Computed values

| crystal | symmetry | system | method | remark | result |
|---|---|---|---|---|---|
| Y2ZrO3 | I4/mmm | on the lattice of Y2ZrN3 | DFT-PBEsol | without LO-TO splitting | highest-frequency Γ mode without LO–TO splitting 454 cm-1 |
| tetragonal Ca3AsBrCl2 | P4/mmm | - | DFT (r2SCAN) | - | ΔHf -2.25 eV atom⁻¹ |